First-principles data

Crystal	Symmetry	Case	Functional	Remark	Result
an O vacancy near the interface of SiO2 on relaxed Si0.25Ge0.75(001)	-	0.1 Å into the Si0.25Ge0.75 from interface 1, total charge 0, reaction: Si-Si + H2O → Si-OH + H-Si	HISS	one path at one site in one model; not checked against measurements	energy of the initial state relative to the neutral site alone and H2O in the gas 0.06 eV; energy of the transition state relative to the neutral site alone and H2O in the gas 2.48 eV; energy of the final state relative to the neutral site alone and H2O in the gas 0.27 eV
amorphous In-Ga-Zn oxide (In:Ga:Zn = 2:2:1)	-	O atom (bonded to 1 In and 2 Ga at 1.83 to 2.27 Å), defect-free, quenched sample 8	HSE06 on r2SCAN geometries	such values missed their lab check; a learned potential made the glass	quadrupole coupling C_Q of ¹⁷O 5.03 MHz
Al2O3/Al0.25Ga0.75N(0001) interface	-	O atom (bonded to 4 Al at 1.78 to 2.15 Å; 2.4 Å from the defect's centre; 4.9 Å into the amorphous Al2O3 from the interface at the Ga face (0001) of Al0.25Ga0.75N) at an O vacancy (charge 0; 3.9 Å into the amorphous Al2O3 from the interface at the N face (000-1) of Al0.25Ga0.75N) in a stack	r2SCAN ΔSCF on HSE06 geometries	atoms' shifts narrowly missed their lab check; one small model of the interface; the glass has partly ordered	core-level O 1s binding-energy shift (relative to the mean line inside the amorphous Al2O3 without the defect) -0.32 eV
In-Ga-Zn oxide (amorphous, 2:1:1 metal atomic ratio)	-	metal with a share of the trapped electrons at interstitial H (charge -1; with two electrons trapped on metals)	LAK on r2SCAN geometries	such values missed their lab check; a learned potential made the glass; some sites may ionize in a larger cell; some sites aren't minima in HSE06; most sites include a lasting rearrangement of the glass; most sites are probably less stable than at charge +1	size of the quadrupole coupling C_Q of ⁷¹Ga (mean over 5 sites where that is Ga) 21.1 MHz; size of the quadrupole coupling C_Q of ⁷¹Ga (lowest of 5 sites where that is Ga) 15.0 MHz; size of the quadrupole coupling C_Q of ⁷¹Ga (highest of 5 sites where that is Ga) 35.8 MHz; scatter (1σ) of the size of the quadrupole coupling C_Q of ⁷¹Ga (over 5 sites where that is Ga) 8.4 MHz
Zr2NiP2	P63/mmc	r2SCAN structure	r2SCAN + Boltzmann transport with a constant mean free path	this method missed its lab check	ordinary weak-field Hall coefficient at 295 K (negative if electron-like) (field along a) -11.7 ×10⁻¹⁰ m³/C; ordinary weak-field Hall coefficient at 295 K (negative if electron-like) (field along c) -16.4 ×10⁻¹⁰ m³/C; ordinary weak-field Hall coefficient at 295 K (negative if electron-like) (averaged over directions) -13.3 ×10⁻¹⁰ m³/C
the gas-phase dissociation TaF2(OH) → TaF(OH) + F	-	-	CCSD(T)//ωB97X-D3(BJ)	not checked against measurements; a ground state's spin is unsure	bond dissociation energy at 0 K 6.66 eV
gas-phase dissociative electron attachment e⁻ + Si(OMe)3(OAc) → Si(OMe)3 + OAc⁻	-	-	ωB97M-V//ωB97X-D3(BJ)	not checked against measurements	thermochemical threshold energy at 0 K 2.32 eV
gaseous IrMeF2⁺	-	quartet, cation of: difluoro(methyl)iridium	r2SCAN-D4//ωB97X-D3(BJ)	the doublet is spin-contaminated, so the true gap may differ much	electronic energy of the doublet relative to the quartet 0.26 eV
m-HfO2	-	H_i-Zr_Hf complex, net spin moment: 1 μB for charge 0, 0 μB for charge -1, metastable defect configuration for charge 0	HSE06	one charge is never the lowest (negative U)	transition level above valence band (0/-1) 2.61 eV; transition level below conduction band (0/-1) 3.11 eV
amorphous SiOCN with 11% H (modelled as Si40O40N18C10H14)	-	reaction Si-O + HF → Si-F + H-O of one molecule with one Si-O bond, at one 1.64 Å bond picked for a low product, with the attacked Si bonded to 3 O and 1 C, and the leaving O to 2 Si at an angle of 144° to the bond	r2SCAN on r2SCAN+rVV10 geometries	barely checked against measurements; the glass is a bond-switching model; probably about 0.2 eV too low, to judge by coupled cluster on molecules	transition-state energy (relative to the free gas and the empty glass) 1.02 eV; activation barrier (from the molecule's lowest state beside the bond) 0.51 eV
NiSi2(221) slab	-	fluorite structure, unreconstructed, stoichiometric, vicinal to (111), terraces terminated by a complete Si-Ni-Si trilayer, most stable edge termination in PBEsol at mid-range chemical potentials, lowest-coordinated atom 6-fold Ni	LDA on rescaled PBEsol geometries	not checked against measurements	surface energy 1.38 J/m2
baddeleyite (ZrO2)	-	point defect Ru_Zr, spin state with total moment 0 μB for defect charge -2 and 1 μB for defect charge -3	DD-r2SCAN	a lower electronic state was found; one charge is never the lowest (negative U); such values missed their lab check	relaxation energy (charge -2, from the geometry of charge -3) 2.45 eV
adsorbate-free Si(001)-(2x1)	-	band of the umbrella of SiH3 bonded to Si (mixed with the wag of SiH2 bonded to C and Si; one mode per cell) at the reacting site after the step Si2H6(g) → Si2H5* + H* (at the two atoms of one dimer (bare Si and bare C)), in-plane cell area of 2.4 nm²	r2SCAN+rVV10	not checked against measurements; this method's intensities are noisy on Si and Ge, and weak ones by twofold or more; the product may have lower forms	infrared intensity (per cell, field normal to the surface) 0.5 km/mol
gas-phase EI fragmentation RhF2Cl + e⁻ → [RhFCl]⁺ + F + 2e⁻	-	-	CCSD(T)//ωB97X-D3(BJ)	not checked against measurements; a ground state's spin is unsure	thermochemical threshold energy at 0 K 13.45 eV
gas-phase reaction NbF5(AsH3) → NbF5 + AsH3	-	-	ωB97M(2)//PBE0-D3(BJ)	not checked against measurements	bond dissociation enthalpy at 298 K 39.9 kJ/mol
NH3* dissociation to NH2* + H* on O/Ru(10-15) with 8.9 O atoms/nm²	-	in-plane cell area 1.35 nm²	harmonic transition-state theory on r2SCAN+rVV10//rev-vdW-DF2	the same calculation in rev-vdW-DF2 missed its lab check on clean surfaces' barriers; the barrier may be too high, as the path starts above the reactants' lowest state; the layer rearranges into a higher form than its reference, and a lower one may exist; the search may have missed a lower arrangement of the layer; any barrier to entering the layer is left out	log10 of the reaction probability per collision from the gas (300 °C, if the layer doesn't block it) -5.8
Ir(111) (clean surface)	-	surface Ir atom (bonded to 9 Ir, and to N of the adsorbate; 0.1 Å above the adsorbate-free surface's top heavy atom) beside intact adsorbed N2O, adsorbed at a surface density of 0.98 × 10¹⁴ per cm²	r2SCAN ΔSCF on r2SCAN+rVV10 geometries	at best metastable, as a reacted form is lower	core-level Ir 4f7/2 binding energy (from the Fermi level, calibrated to one measured line) 60.76 eV; core-level Ir 4f7/2 binding-energy shift (relative to the substrate's own line) -0.05 eV; initial-state part of the Ir 4f7/2 shift (relative to the substrate's own line) -0.11 eV; final-state (screening) part of the Ir 4f7/2 shift (relative to the substrate's own line) 0.06 eV
SiC	No. 216	primary C recoil, 184-atom simulation box at 0 K, one trajectory at recoil energy 39.1 eV, 4 bonded Si neighbours, knock-on along [0.32 -0.48 1] at 26° to the direction towards one of them, Si atom 1.7 Å forward along the recoil axis and 0.8 Å off it	HSE06 on r2SCAN geometries	not checked against measurements	energy stored in the relaxed damage 11.65 eV
(101) face of alpha-cristobalite SiO2 carrying 4.9 hydroxyls per square nanometre as single silanols	-	N atom (in C4H12N2Si; bonded to 2 C and Si; accepting an H bond from O) of the adsorbed product of the step O-SiH(NMe2)2* + H → O-Si(NMe2)2* + H2 (earlier: SiH(NMe2)3 binds at O-H and loses NMe2 as HNMe2), adsorbed at a surface density of 0.61 × 10¹⁴ per cm²	r2SCAN ΔSCF on r2SCAN+rVV10 geometries	its lab check passed, but had no case like this; the product may have lower forms	core-level N 1s binding energy (from the vacuum level of the adsorbate-free surface, calibrated to one measured line) 404.41 eV
the gas-phase dissociation IrMeCl3 → IrMeCl2 + Cl	-	-	CCSD(T)//ωB97X-D3(BJ)	not checked against measurements	bond dissociation energy at 0 K 2.30 eV
N vacancy close to the Si(001)/Si4O5N2 interface	-	d = 1.7 Å from interface 1 into a-Si4O5N2, local coordination 3 × Si	HSE06	one site in one model; shallow levels aren't counted	stable charge with the Fermi level at the VBM of Si 1 e; stable charge with the Fermi level at the CBM of Si -1 e
gaseous GaCl(NMe2)2	-	name: chlorobis(dimethylamido)gallium	r2SCAN-D4//ωB97X-D3(BJ)	this method's mean absolute error is over its lab check's limit	vertical ionization energy 7.45 eV
gaseous TiF3(NH3)	-	name: amminetrifluorotitanium	binary-encounter-Bethe (BEB) theory on Hartree-Fock orbitals with an ωB97M-V threshold	not checked against measurements; Hartree-Fock's electronic state may differ from DFT's	total electron-impact ionization cross section at 8 eV 0.000513 Å²; total electron-impact ionization cross section at 10 eV 0.0851 Å²; total electron-impact ionization cross section at 12 eV 0.168 Å²; total electron-impact ionization cross section at 15 eV 0.274 Å²; total electron-impact ionization cross section at 20 eV 1.35 Å²; total electron-impact ionization cross section at 30 eV 4.00 Å²
gas-phase reaction BH3(NCMe) → BH3 + MeCN	-	NCMe: acetonitrile	ωB97M(2)//PBE0-D3(BJ)	this method missed its lab check	bond dissociation enthalpy at 298 K 82.5 kJ/mol